FePd7 in Fm-3m / DFT (PBEsol) (remark: without LO-TO splitting) / highest zone-center phonon frequency: 246 cm-1
Au2CuSbS4 in I-42m / PET-MAD-S 1.6 (machine-learned potential) (remark: without LO-TO splitting) / highest zone-center phonon frequency: 297 cm-1
Mn2HgC in R-3m / PET-OMat-S (machine-learned potential) (remark: without LO-TO splitting) / highest zone-center phonon frequency: 598 cm-1
Pd7Cd in Fm-3m / hybrid DFT (HSE06) (remark: without LO-TO splitting) / highest zone-center phonon frequency: 215 cm-1